Simulation summary

## hydroxylated monoclinic HfO2(-111) surface (2.3 terminal OH/nm², 2.3 bridging OH/nm²), F atom (bonded to Ta; accepting an H bond from O; one of 3 alike) of intact adsorbed TaF5, adsorbed at a surface density of 0.76 × 10¹⁴ per cm²
HSE06 ΔSCF on r²SCAN+rVV10 geometries results
remark: not checked against measurements; partly dissociated, with a bond stretched by over 18%; a bond of the surface opens
core-level F 1s binding-energy shift relative to F bonded to Ta in gaseous TaF5, a mean over 5 such atoms: -3.02 eV